Computed values

[r²SCAN, Reuss's bound at 300 K] Ga₆Mn₂Zr₃ [Pmmn, no. 59]: Reuss bulk modulus at 300 K by r2SCAN = 100.4 GPa
[r²SCAN, Reuss's bound at 300 K] IrSc₃ [Pnma, no. 62]: Reuss bulk modulus at 300 K by r2SCAN = 79.7 GPa
[r²SCAN, Reuss's bound at 300 K] Cu₂HgSnTe₄ [I-42m, no. 121]: Reuss bulk modulus at 300 K by r2SCAN = 46.5 GPa
[r²SCAN, Reuss's bound at 300 K] CGa₂Mn₆ [P4/mmm, no. 123]: Reuss bulk modulus at 300 K by r2SCAN = 93.1 GPa
[r²SCAN, Reuss's bound at 300 K] SeV [P6₃/mmc, no. 194]: Reuss bulk modulus at 300 K by r2SCAN = 80.3 GPa
[r²SCAN, Reuss's bound at 300 K] Fe₂Mn₃Si₃ [P6₃/mcm, no. 193]: Reuss bulk modulus at 300 K by r2SCAN = 144.6 GPa
[r²SCAN, Reuss's bound at 300 K] C₇Nb₁₀ [C2/m, no. 12]: Reuss bulk modulus at 300 K by r2SCAN = 227.8 GPa
[r²SCAN+rVV10, Reuss's bound at 300 K] Bi₂Sb₂Te₃ [R-3m, no. 166]: Reuss bulk modulus at 300 K by r2SCAN = 29.3 GPa
[r²SCAN, Reuss's bound at 300 K] C₃Mo₂Y₂ [C2/m, no. 12]: Reuss bulk modulus at 300 K by r2SCAN = 156.1 GPa
[r²SCAN, Reuss's bound at 300 K] L10 CuNi: Reuss bulk modulus at 300 K by r2SCAN = 179.0 GPa
[r²SCAN, Reuss's bound at 300 K] ordered InAs₀.₂₅P₀.₇₅ [Amm2, no. 38]: Reuss bulk modulus at 300 K by r2SCAN = 63.9 GPa
[r²SCAN, Reuss's bound at 300 K] Li₆O₇V₂ [P-1, no. 2]: Reuss bulk modulus at 300 K by r2SCAN = 100.1 GPa
[r²SCAN, Reuss's bound at 300 K] hafnon (HfO₄Si): Reuss bulk modulus at 300 K by r2SCAN = 228.3 GPa
[r²SCAN, Reuss's bound at 300 K] FeSiB [C2/m]: Reuss bulk modulus at 300 K by r2SCAN = 201.0 GPa
[r²SCAN, Reuss's bound at 300 K] permingeatite (Cu₃SbSe₄): Reuss bulk modulus at 300 K by r2SCAN = 62.0 GPa
[r²SCAN, Reuss's bound at 300 K] Heusler AlNi₂Sc: Reuss bulk modulus at 300 K by r2SCAN = 137.2 GPa